First-principles data

crystal, case, theory, remark, result
"Si(100)-(2×1), with one Cl on each dimer atom", "etch step (*Si)2(*SiCl)Si• + CH3Cl(g) → (*Si)2(*SiCl)SiCl + CH3(g) (the dangling bond taking Cl from CH3Cl), 1.18 nm² cell", HSE06-D3(BJ)//r2SCAN+rVV10 with a ωB97M-V cluster correction, r2SCAN+rVV10 missed its lab check on barriers; semilocal DFT tends to lower or remove radicals' barriers, "reaction barrier with respect to the adsorbed reactant 0.54 eV; saddle-point energy relative to the separated reactants 0.25 eV; reverse barrier height referenced to the adsorbed products 0.87 eV; overall energy barrier, desorption included (largest energy rise from any state to any later state) 0.54 eV"
amorphous SiO2 with 4.1 OH per nm², "etch step (*O)3SiF + ClF3(g) → (*O)2SiF2 + *OClF2 (ClF3 breaking the Si-O back bond), at the Si that starts bonded to F at 1.59, O at 1.60, O at 1.61 and O at 1.63 Å, whose 1.63 Å bond breaks, 1.45 nm² cell", HSE06-D3(BJ)//r2SCAN+rVV10 with a CCSD(T) cluster correction, "r2SCAN+rVV10 missed its lab check on barriers; a lower path may exist; one patch of a glass that a learned potential made; one site of one small amorphous model; the reference surface relaxed to a lower form; the surface is metastable, as it has a lower form", reaction barrier measured from the adsorbed initial state 1.02 eV; saddle-point energy relative to the separated-reactant asymptote 0.44 eV; reverse activation energy 1.68 eV; largest energy rise from any state to a later one on the reaction profile (overall barrier) 1.02 eV